First-principles data

With r²SCAN, we obtain for a neutral indium-on-gallium antisite defect (In<sub>Ga</sub>) (site 2 of 2) in Al<sub>5</sub>Ga<sub>2</sub>InAs<sub>8</sub> in Cm (32-atom simulation cell) a mean outward relaxation of the nearest neighbours around the defect of 0.127 Å and a maximum host-atom displacement of 0.160 Å.

Calculations on a neutral nitrogen vacancy (V<sub>N</sub>) in TiLiNO in Pmmn (32-atom simulation cell) with GGA-PBEsol yield a mean outward relaxation of the nearest neighbours around the defect of 0.104 Å and a maximum host-atom displacement of 0.126 Å.

Calculations on a neutral zinc-on-hafnium antisite defect (Zn<sub>Hf</sub>) in Zn<sub>6</sub>Hf<sub>2</sub>Y in P6/mmm (27-atom simulation cell) with r²SCAN yield a mean outward relaxation of the nearest neighbours around the defect of 0.004 Å and a maximum host-atom displacement of 0.044 Å.

With r²SCAN, we obtain for a neutral silver vacancy (V<sub>Ag</sub>) in Sn<sub>3</sub>AgZr<sub>5</sub> in P6<sub>3</sub>/mcm (36-atom simulation cell) a mean outward relaxation of the nearest neighbours around the defect of -0.135 Å and a maximum host-atom displacement of 0.244 Å.